Simulation summary

Compound & System & Method & Remark & ⁶⁹Ga isotropic hyperfine coupling [MHz] & Axial hyperfine coupling constant b of ⁶⁹Ga (with A∥ = a + 2b) [MHz] \\
\hline
hexagonal GaN & B_Ga-N_i associate, charge +1, spin 1, about Cs symmetry, nucleus: Ga with 4 N at 1.93 to 1.96 Å, 4.27 Å from the atom with the most spin, mean of 2 alike & DD-PBE0 on HSE06 geometries & the isotropic part lacks core polarization & 20.5 & 2.02 \\
β-Ga2O3 & Zn_Ga, charge +1, spin 1, on the Ga site with 4 O at a mean 1.84 Å, about Cs symmetry, nucleus: Ga with 4 O at 1.82 to 1.87 Å, 3.23 Å from the atom with the most spin & HSE06 & the isotropic part lacks core polarization & -29.8 & 0.46 \\